compound	symmetry	theory	result
orthorhombic CrSeCl	Pmmn	r²SCAN+rVV10	mass per unit volume 4.31 g/cm3; energy above the convex hull of competing phases 9 meV/atom; cohesive energy per atom 3.75 eV per atom
Fe2Ru(CN)6	P-31m	r2SCAN	mass per unit volume 3.00 g/cm3; energy above the convex hull of competing phases 244 meV/atom; cohesive energy per atom 5.80 eV per atom
hexagonal BaNi₃In₄Ga	P6/mmm	r2SCAN	mass per unit volume 6.93 g/cm3; energy above the convex hull of competing phases 56 meV/atom; cohesive energy per atom 3.52 eV per atom; total density of states (TDOS) at EF 0.52 per eV per atom
tetragonal Eu₂Nb₅O₉	P4/mmm	PBE	mass per unit volume 7.22 g/cm3; energy above the convex hull of competing phases 37 meV/atom; cohesive energy per atom 6.69 eV per atom; total density of states (TDOS) at EF 0.20 per eV per atom
triclinic Rb₂Co₃F₁₂	P1̄	r²SCAN+U	mass per unit volume 3.63 g/cm3; energy above the convex hull of competing phases 31 meV/atom
monoclinic C₆H₂O₂NBr₃	C2/c	r²SCAN+D4	mass per unit volume 2.70 g/cm3; energy above the convex hull of competing phases 484 meV/atom
Li4CuAl3O8	R-3m	r2SCAN	mass per unit volume 3.83 g/cm3; energy above the convex hull of competing phases 9 meV/atom; cohesive energy per atom 5.27 eV per atom
tetragonal Cs₂Tl₃I₇	P4/mmm	r²SCAN+rVV10	mass per unit volume 5.70 g/cm3; energy above the convex hull of competing phases 64 meV/atom; cohesive energy per atom 2.48 eV per atom
tetragonal Np₂Se₄S	P4₂/nmc	r²SCAN+rVV10	mass per unit volume 8.67 g/cm3; energy above the convex hull of competing phases -4 meV/atom; cohesive energy per atom 4.86 eV per atom; total density of states (TDOS) at EF 0.75 per eV per atom
cubic NaLa₃SnS₃	Pm3̄m	r²SCAN+rVV10	mass per unit volume 4.80 g/cm3; energy above the convex hull of competing phases 113 meV/atom; cohesive energy per atom 5.14 eV per atom; total density of states (TDOS) at EF 0.05 per eV per atom
LiBaP3O9	R3	r2SCAN	mass per unit volume 3.06 g/cm3; energy above the convex hull of competing phases 23 meV/atom; cohesive energy per atom 5.42 eV per atom
hexagonal thallium cobalt trichloride	P6₃/mmc	r²SCAN+rVV10	mass per unit volume 5.20 g/cm3; cohesive energy per atom 3.39 eV per atom